DFT results

Formula, Symmetry, System, experiment, Theory, Result
ordered W0.5Mo0.5Se2, P-6m2, +1% (0001) biaxial strain, -, r2SCAN, electron effective mass 0.53 electron masses
zinc-blende GaP, F-43m, -, "shear modulus = 56 GPa (polycrystal, 298 K), Young's modulus = 142 GPa, C11 = 141.2 GPa (zincblende, single crystal, 300 K, n-type, 1-8e16 cm-3), C12 = 63 GPa (cubic, single crystal, 298 K), C44 = 70.3 GPa (298 K)", PBEsol, shear modulus (Hill average) 53.55 GPa; Young's modulus (Hill average) 132.9 GPa; elastic constant C11 135.5 GPa; elastic constant C12 60.44 GPa; elastic constant C44 67.97 GPa